Calculated properties

Mg<sub>Ir</sub><sup>0</sup> in cubic MgYIr<sub>4</sub> (F-43m) (24-atom supercell) was studied in r2SCAN+SOC, where its density of states within about 0.4 eV of the Fermi level equals 0.683 states/eV per atom.
Within HSE12, a neutral V-on-Al antisite in VCuAl (I4mm) (27-atom cell) is found to have a density of states within about 0.4 eV of the Fermi level of 0.372 states/eV per atom.
Within BEEF-vdW, a neutral Fe-on-Ga antisite in MnRuFeGa (R3m) (32-atom cell) (remark: doubtful) is found to have a density of states within about 0.4 eV of the Fermi level of 0.702 states/eV per atom, a spin polarisation near the Fermi level of 0.37 %, a net spin moment of the cell of 4.902 μB and a largest spin moment on one atom of 2.706 μB.
Cu<sub>Zn</sub> in tetragonal Ba<sub>2</sub>IrZnN (P4/mmm) (doped with 16.7% copper) was studied in HSE06, where its density of states within about 0.4 eV of the Fermi level equals 0.408 states/eV per atom.
Within r2SCAN+D3(BJ)-ATM, monoclinic RhCu<sub>2</sub>Zn<sub>5</sub> (C2/m) is found to have a density of states within about 0.4 eV of the Fermi level of 0.270 states/eV per atom.
Within r2SCAN+rVV10, V<sub>Te</sub><sup>0</sup> in hexagonal Y<sub>2</sub>Ni<sub>2</sub>Te (P-6m2) (35-atom supercell) is found to have a density of states within about 0.4 eV of the Fermi level of 0.880 states/eV per atom.
S<sub>i</sub><sup>0</sup> in triclinic Nb<sub>5</sub>S<sub>2</sub> (P-1) (28-atom supercell) was studied in r2SCAN+D3(BJ), where its density of states within about 0.4 eV of the Fermi level equals 0.629 states/eV per atom.
Within r2SCAN, V<sub>N</sub><sup>0</sup> in hexagonal CoCN<sub>2</sub> (P6<sub>3</sub>/mmc) (32-atom supercell) is found to have a density of states within about 0.4 eV of the Fermi level of 0.324 states/eV per atom, a spin polarisation near the Fermi level of 7.59 %, a net spin moment of the cell of 19 μB and a largest spin moment on one atom of 2.474 μB.
Within PBEsol, tetragonal Zr<sub>2</sub>GaSb<sub>3</sub> (P-4m2) is found to have a density of states within about 0.4 eV of the Fermi level of 0.368 states/eV per atom.
Within PBEsol, a neutral Zr interstitial in Zr6FeSn2 (P-62m) (27-atom cell) is found to have a density of states within about 0.4 eV of the Fermi level of 0.937 states/eV per atom.
orthorhombic Ag<sub>3</sub>ClF<sub>5</sub> (Imm2) was studied in r2SCAN+D3(BJ), where its density of states within about 0.4 eV of the Fermi level equals 0.627 states/eV per atom.
Within r2SCAN, a substitutional vanadium impurity at the Os site in rhombohedral Li<sub>2</sub>NbOsO<sub>6</sub> (R-3) (substitution level 1/4) (remark: not the ground state) is found to have a density of states within about 0.4 eV of the Fermi level of 0.144 states/eV per atom, a spin polarisation near the Fermi level of 51.61 %, a net spin moment of the cell of 8.775 μB and a largest spin moment on one atom of 1.280 μB.
tetragonal HfZrPt<sub>12</sub>Ag<sub>2</sub> (I4/mmm) was studied in PBEsol, where its density of states within about 0.4 eV of the Fermi level equals 0.787 states/eV per atom and its energy of mixing from HfPt6Ag and ZrPt6Ag in the Cmmm structure equals 0.087 meV/atom.
cubic Ca<sub>6</sub>AlFeO<sub>2</sub> (Fm-3m) was studied in LDA (VWN), where its density of states within about 0.4 eV of the Fermi level equals 1.012 states/eV per atom, its spin polarisation near the Fermi level equals -47.85 % and its largest spin moment on one atom equals 2.710 μB.
Within r2SCAN+rVV10, Ge<sub>Fe</sub> in L10 NiFe (substitution level 1/16) is found to have a density of states within about 0.4 eV of the Fermi level of 0.596 states/eV per atom, a spin polarisation near the Fermi level of -49.99 %, a net spin moment of the cell of 53.24 μB and a largest spin moment on one atom of 2.968 μB.
A neutral W vacancy (site 1 of 3) in W4Mo2C3 (Cm) (27-atom cell) was studied in r2SCAN, where its density of states within about 0.4 eV of the Fermi level equals 0.480 states/eV per atom.
Ge14SbSe20 (R-3) was studied in BEEF-vdW, where its density of states within about 0.4 eV of the Fermi level equals 0.470 states/eV per atom.
Within r2SCAN, Ta<sub>Fe</sub><sup>0</sup> in cubic TiTaFeCo (F-43m) (32-atom supercell) is found to have a density of states within about 0.4 eV of the Fermi level of 0.621 states/eV per atom, a spin polarisation near the Fermi level of 55.21 % and a largest spin moment on one atom of 1.396 μB.
Pt<sub>Al</sub><sup>0</sup> (site 4 of 4) in orthorhombic TiWPt<sub>2</sub>Al<sub>4</sub> (Pmm2) (32-atom supercell) was studied in PBEsol, where its density of states within about 0.4 eV of the Fermi level equals 0.633 states/eV per atom.
Within HISS, In<sub>Ta</sub><sup>0</sup> in cubic Ta<sub>3</sub>In (Pm-3n) (32-atom supercell) is found to have a density of states within about 0.4 eV of the Fermi level of 0.768 states/eV per atom.
Within r2SCAN, V<sub>Fe</sub><sup>0</sup> (next to 8 Fe, 2 Ni, 1 Pd and 1 Pt) in monoclinic Fe<sub>9</sub>PtPdNi (Pm) (24-atom supercell) is found to have a density of states within about 0.4 eV of the Fermi level of 0.812 states/eV per atom, a spin polarisation near the Fermi level of -67.69 %, a net spin moment of the cell of 51.57 μB and a largest spin moment on one atom of 2.942 μB.
Within PBEsol, C<sub>N</sub> (site 1 of 3) in hexagonal Ta<sub>3</sub>V<sub>2</sub>N<sub>5</sub> (P-6m2) (substitution level 1/20) is found to have a density of states within about 0.4 eV of the Fermi level of 0.249 states/eV per atom.
Within PBEsol, Ga<sub>Ge</sub> in D03 Fe<sub>3</sub>Ge (substitution level 1/8) is found to have a density of states within about 0.4 eV of the Fermi level of 0.908 states/eV per atom, a spin polarisation near the Fermi level of -1.49 %, a net spin moment of the cell of 41.57 μB and a largest spin moment on one atom of 2.549 μB.
V<sub>Pd</sub><sup>0</sup> (site 4 of 5) in tetragonal WMnPd<sub>14</sub> (P4/mmm) (32-atom supercell) was studied in r2SCAN, where its density of states within about 0.4 eV of the Fermi level equals 0.926 states/eV per atom, its spin polarisation near the Fermi level equals -1.81 %, its net spin moment of the cell equals 8.935 μB and its largest spin moment on one atom equals 4.229 μB.
Within r2SCAN+D3(BJ), NiAs-type SnCu (P6<sub>3</sub>/mmc) is found to have a density of states within about 0.4 eV of the Fermi level of 0.310 states/eV per atom.
Within HSEsol, Pb substituting for Al (3-fold site) in Sr5Al5Sn (P-6m2) (1 in 20) is found to have a density of states within about 0.4 eV of the Fermi level of 0.273 states/eV per atom.
La<sub>Ti</sub> in C15 TiCo<sub>2</sub> (substitution level 1/8) was studied in r2SCAN+SOC, where its density of states within about 0.4 eV of the Fermi level equals 1.298 states/eV per atom.
Within MS0, a neutral N vacancy (site 3 of 8) in Ta2W5MoN8 (P1) (32-atom cell) is found to have a density of states within about 0.4 eV of the Fermi level of 0.372 states/eV per atom.
Si<sub>As</sub> in tetragonal YPt<sub>5</sub>As (P4/mmm) (substitution level 1/4) was studied in PBEsol, where its density of states within about 0.4 eV of the Fermi level equals 0.225 states/eV per atom.
Al<sub>Ta</sub><sup>0</sup> in hexagonal TaAl<sub>2</sub>C<sub>2</sub> (P6<sub>3</sub>/mmc) (40-atom supercell) was studied in r2SCAN (remark: doubtful: the average over energy may be far from the value at the Fermi level itself, and can even change the other way), where its density of states within about 0.4 eV of the Fermi level equals 0.182 states/eV per atom.
Within r2SCAN, Co<sub>Zn</sub><sup>0</sup> (site 2 of 3) in orthorhombic MgCo<sub>6</sub>Zn<sub>6</sub> (Immm) (26-atom supercell) is found to have a density of states within about 0.4 eV of the Fermi level of 0.552 states/eV per atom, a spin polarisation near the Fermi level of -39.10 %, a net spin moment of the cell of 20.72 μB and a largest spin moment on one atom of 2.017 μB.
Within optB88-vdW, Nb<sub>Ti</sub> in tetragonal MgTiPd (P4/nmm) (substitution level 1/8) is found to have a density of states within about 0.4 eV of the Fermi level of 0.573 states/eV per atom.